| Crystal | Symmetry | System | Functional | Remark | Result |
|---|---|---|---|---|---|
| aluminum nitride | P6₃mc, no. 186 | interstitial Mg at the ⟨a+c⟩ mixed TD, Burgers vector 1/3⟨11-23⟩, line along [0001], glide plane (1-100), lowest core structure found, one defect per 10.0 Å of line | r2SCAN meta-GGA | - | nearest-neighbor distance of Mg in bulk, q = +2 2.01 Å; q_Löwdin(Mg), bulk, defect charge +2 1.74 e |
| added Mg atom in a-Si₄O₅N₂ | - | charge 0, mean over cells' lowest sites | r2SCAN meta-GGA | this method missed its lab check; a learned potential made the glass | first-neighbour distance of the Mg atom 1.99 Å |
| Zr | P63/mmc | Mg on Zr's site at the prismatic ⟨a⟩ edge dislocation, Burgers vector 1/3⟨11-20⟩, line along [0001], glide plane (1-100), one defect per 10.2 Å of line | DFT (PBEsol) | - | Mg nearest-neighbour distance at the dislocation core 2.89 Å; Loewdin partial charge of the magnesium atom at the dislocation core 1.14 e; distance of the lowest-energy site from the dislocation core centre 1.7 Å; excess Voronoi volume of its most stable site in the clean dislocation core -4.2 % |
| Mg atom inserted into amorphous SiOCN containing 11% H | - | charge 0, mean over cells' lowest sites | r2SCAN meta-GGA | this method missed its lab check; the glass is a bond-switching model | first-neighbour distance of the Mg atom 1.83 Å |